DFT results

Within PBE, trigonal CdMgSSe [P3m1, no. 156] (-0.75% biaxial strain parallel to (0001)) is found to have a lowest zone-centre optic mode frequency (negative when imaginary) of 49.83 1/cm, a direction-averaged optical dielectric constant of 5.284 and an isotropically averaged refractive index n(λ → ∞) of 2.299.
Within PBEsol+U, orthorhombic Pb<sub>2</sub>TiSnO<sub>6</sub> [Amm2, no. 38] is found to have a computed direct band gap of 2.035 eV.
Within GW (G0W0 from PBE), cubic AgTaO<sub>3</sub> (+4.5% (001) biaxial strain, out-of-plane dimension fixed) is found to have a computed direct band gap of 3.294 eV.
cubic KLaHfTiO<sub>6</sub> [F-43m, no. 216] was studied in r2SCAN, where its crystallographic density D<sub>x</sub> equals 6.498 g cm⁻³, its average nearest-neighbor distance equals 2.136 Å, its length of lattice vector a equals 7.997 Å and its average distance from the K site to its 12 nearest neighbors equals 2.828 Å.